Task: estimate the r²SCAN+rVV10 result for a free-standing (101) film of 4 cation layers cut from polar orthorhombic (Pca21) HfO2 (polar axis c, with 1 × (F⁻ added on the positive face and O replaced by F on the negative face) per 36 Å² cell) (remark: not checked against measurements; the k-mesh can miss a band edge).
Answer: E_vac − E_CBM(bulk) at the positive polar face 2.38 eV and electron affinity from the bulk CBM at the negative polar surface 3.08 eV

Q: What does r²SCAN+rVV10//rev-vdW-DF2 give for cyclo-CH2CH2CH2CH2CH2CH2 adsorbed on Mo(110) (remark: the same calculation in rev-vdW-DF2 missed its lab check)?
A: The E_ads (negative if bound) is -0.74 eV and the formation energy relative to CH4(g) and H2(g) is 3.60 eV.

Q: What does HSE06 on r²SCAN geometries give for an O atom (bonded to 2 In and 1 Ga at 1.84 to 2.14 Å) in amorphous InGaZnO4 generated with a cooling rate of 270 K/ps (defect-free quenched configuration #5) (remark: such values missed their lab check; a learned potential made the glass)?
A: The C_Q(¹⁷O) is 6.35 MHz.

Task: estimate the transition-state theory on PBE0-D3(BJ) on r²SCAN+rVV10 geometries result for one CH4 molecule in a-SiBCN (8 at.% H, Si28B24N54C8H10 supercell) (remark: not checked against measurements; the glass is a bond-switching model; for the intact gas, which may also react with the glass; uncertain by an order of magnitude or more; a real film may be far more permeable).
Answer: log10 of the permeability coefficient in mol/(m·s·Pa) at infinite dilution and 200 °C, median over 5 simulation cells -35.8 and log10 of the permeability coefficient in mol/(m·s·Pa) at infinite dilution and 400 °C, median over 5 simulation cells -29.8